Simulation summary

NaCl-type HfC; TM; density of states within about 0.4 eV of the Fermi level 0.139 states/eV per atom
Zr3RuLiZn (I4/mmm); r²SCAN; density of states within about 0.4 eV of the Fermi level 0.680 states/eV per atom; shear modulus (Hill average) 51.29 GPa; Young's modulus (Hill average) 133.4 GPa; energy of mixing from Zr3RuZn2 and Zr3RuLi2 in the P4/mmm structure -43.88 meV/atom; Poisson's ratio (Hill average) 0.300; longitudinal speed of sound in a polycrystal 5.119 km/s